With HLE16, we obtain for a (111) film of Mg8SiSn3 (about 12 Å thick, with Zn for the outermost Mg) a calculated band gap of 0.00 eV.